DFT results

r2SCAN gives Al4Ge2IrY (R-3m) (remark: metallic, and in good metals electrons carry most of the heat) a K/G of 1.80, a v_l of 5.48 km s⁻¹, a S-wave velocity V_S of 3.09 km s⁻¹, a v_m of 3.44 km s⁻¹, a θ_Debye of 382 K and a minimum lattice thermal conductivity of 0.90 W/m-K.

r2SCAN predicts that S2Y3Zn (Immm) (remark: metallic, and in good metals electrons carry most of the heat) has a K/G of 1.66, a v_l of 5.42 km s⁻¹, a S-wave velocity V_S of 3.13 km s⁻¹, a v_m of 3.48 km s⁻¹, a θ_Debye of 368 K and a minimum lattice thermal conductivity of 0.82 W/m-K.

r2SCAN predicts that ClFNa6O8S2 (Fm-3m) has a K/G of 1.56, a v_l of 5.86 km s⁻¹, a S-wave velocity V_S of 3.44 km s⁻¹, a v_m of 3.81 km s⁻¹, a θ_Debye of 471 K and a minimum lattice thermal conductivity of 1.2 W/m-K.

r²SCAN+U predicts that Ag2F7Ni2 (Fd-3m) (remark: metallic, and in good metals electrons carry most of the heat) has a K/G of 3.36, a v_l of 5.06 km s⁻¹, a S-wave velocity V_S of 2.33 km s⁻¹, a v_m of 2.63 km s⁻¹, a θ_Debye of 338 K and a minimum lattice thermal conductivity of 1.0 W/m-K.

r²SCAN+rVV10 gives MoSe2Te2W (P3m1) a K/G of 1.34, a v_l of 3.31 km s⁻¹, a S-wave velocity V_S of 2.02 km s⁻¹, a v_m of 2.23 km s⁻¹, a θ_Debye of 234 K and a minimum lattice thermal conductivity of 0.51 W/m-K.

r2SCAN gives FeHfTi (Imma) (remark: metallic, and in good metals electrons carry most of the heat) a K/G of 2.19, a v_l of 4.55 km s⁻¹, a S-wave velocity V_S of 2.42 km s⁻¹, a v_m of 2.71 km s⁻¹, a θ_Debye of 317 K and a minimum lattice thermal conductivity of 0.81 W/m-K.

r²SCAN+rVV10 gives C18H20CoN4O6 (P-1) a K/G of 3.02, a v_l of 4.46 km s⁻¹, a S-wave velocity V_S of 2.14 km s⁻¹, a v_m of 2.40 km s⁻¹, a θ_Debye of 346 K and a minimum lattice thermal conductivity of 1.1 W/m-K.

r2SCAN gives Ge4Pt (Ccce) (remark: metallic, and in good metals electrons carry most of the heat) a K/G of 1.67, a v_l of 4.37 km s⁻¹, a S-wave velocity V_S of 2.52 km s⁻¹, a v_m of 2.80 km s⁻¹, a θ_Debye of 320 K and a minimum lattice thermal conductivity of 0.77 W/m-K.

r2SCAN predicts that CaFe4Sn6 (I-42m) (remark: metallic, and in good metals electrons carry most of the heat) has a K/G of 1.74, a v_l of 3.97 km s⁻¹, a S-wave velocity V_S of 2.27 km s⁻¹, a v_m of 2.52 km s⁻¹, a θ_Debye of 274 K and a minimum lattice thermal conductivity of 0.63 W/m-K.

r2SCAN gives La6InSi2 (Immm) (remark: metallic, and in good metals electrons carry most of the heat) a K/G of 2.00, a v_l of 3.43 km s⁻¹, a S-wave velocity V_S of 1.88 km s⁻¹, a v_m of 2.10 km s⁻¹, a θ_Debye of 198 K and a minimum lattice thermal conductivity of 0.40 W/m-K.

r2SCAN gives CoGaPtTi (F-43m) (remark: metallic, and in good metals electrons carry most of the heat) a K/G of 2.61, a v_l of 5.10 km s⁻¹, a S-wave velocity V_S of 2.57 km s⁻¹, a v_m of 2.88 km s⁻¹, a θ_Debye of 356 K and a minimum lattice thermal conductivity of 0.98 W/m-K.

r2SCAN predicts that C3In3Sc4W2 (C2/c) (remark: metallic, and in good metals electrons carry most of the heat) has a K/G of 1.52, a v_l of 5.52 km s⁻¹, a S-wave velocity V_S of 3.27 km s⁻¹, a v_m of 3.62 km s⁻¹, a θ_Debye of 423 K and a minimum lattice thermal conductivity of 1.0 W/m-K.

r²SCAN+rVV10 predicts that C8H4O8Pb2 (P-1) has a K/G of 2.33, a v_l of 3.71 km s⁻¹, a S-wave velocity V_S of 1.94 km s⁻¹, a v_m of 2.17 km s⁻¹, a θ_Debye of 292 K and a minimum lattice thermal conductivity of 0.86 W/m-K.

r2SCAN gives Ba2Ge3InPd4 (P-4m2) (remark: metallic, and in good metals electrons carry most of the heat) a K/G of 3.64, a v_l of 3.72 km s⁻¹, a S-wave velocity V_S of 1.67 km s⁻¹, a v_m of 1.88 km s⁻¹, a θ_Debye of 200 K and a minimum lattice thermal conductivity of 0.50 W/m-K.

r2SCAN predicts that LaNiSiSn (Cmcm) (remark: metallic, and in good metals electrons carry most of the heat) has a K/G of 1.86, a v_l of 4.77 km s⁻¹, a S-wave velocity V_S of 2.67 km s⁻¹, a v_m of 2.97 km s⁻¹, a θ_Debye of 322 K and a minimum lattice thermal conductivity of 0.74 W/m-K.

r²SCAN+rVV10 predicts that CrS6Ta2 (C2/m) has a K/G of 1.69, a v_l of 3.63 km s⁻¹, a S-wave velocity V_S of 2.09 km s⁻¹, a v_m of 2.32 km s⁻¹, a θ_Debye of 255 K and a minimum lattice thermal conductivity of 0.59 W/m-K.

r²SCAN+rVV10 predicts that Au2SnS3 (Cmc21) has a K/G of 2.42, a v_l of 2.31 km s⁻¹, a S-wave velocity V_S of 1.19 km s⁻¹, a v_m of 1.33 km s⁻¹, a θ_Debye of 136 K and a minimum lattice thermal conductivity of 0.31 W/m-K.

r2SCAN gives Na2SrMg(PO4)2 (C2/c) a K/G of 1.59, a v_l of 6.82 km s⁻¹, a S-wave velocity V_S of 3.99 km s⁻¹, a v_m of 4.42 km s⁻¹, a θ_Debye of 583 K and a minimum lattice thermal conductivity of 1.6 W/m-K.

r²SCAN+rVV10 predicts that AsLaSY (R3m) (remark: metallic, and in good metals electrons carry most of the heat) has a K/G of 1.64, a v_l of 5.23 km s⁻¹, a S-wave velocity V_S of 3.03 km s⁻¹, a v_m of 3.36 km s⁻¹, a θ_Debye of 343 K and a minimum lattice thermal conductivity of 0.74 W/m-K.

r2SCAN gives NiCu2Au2 (C2/m) (remark: metallic, and in good metals electrons carry most of the heat) a K/G of 4.48, a v_l of 3.96 km s⁻¹, a S-wave velocity V_S of 1.64 km s⁻¹, a v_m of 1.86 km s⁻¹, a θ_Debye of 231 K and a minimum lattice thermal conductivity of 0.70 W/m-K.

r²SCAN+U gives CoO14S2Tb2Te2 (P-1) a K/G of 1.67, a v_l of 4.12 km s⁻¹, a S-wave velocity V_S of 2.37 km s⁻¹, a v_m of 2.64 km s⁻¹, a θ_Debye of 328 K and a minimum lattice thermal conductivity of 0.86 W/m-K.

r²SCAN+rVV10 predicts that I7Nb3Te (P63mc) has a K/G of 1.58, a v_l of 2.92 km s⁻¹, a S-wave velocity V_S of 1.71 km s⁻¹, a v_m of 1.90 km s⁻¹, a θ_Debye of 177 K and a minimum lattice thermal conductivity of 0.35 W/m-K.

r2SCAN gives Ge3Nb4W (I4/mcm) (remark: metallic, and in good metals electrons carry most of the heat) a K/G of 1.87, a v_l of 5.98 km s⁻¹, a S-wave velocity V_S of 3.34 km s⁻¹, a v_m of 3.72 km s⁻¹, a θ_Debye of 436 K and a minimum lattice thermal conductivity of 1.1 W/m-K.

r2SCAN gives CrIr8 (I4/mmm) (remark: metallic, and in good metals electrons carry most of the heat) a K/G of 1.51, a v_l of 5.56 km s⁻¹, a S-wave velocity V_S of 3.29 km s⁻¹, a v_m of 3.65 km s⁻¹, a θ_Debye of 450 K and a minimum lattice thermal conductivity of 1.2 W/m-K.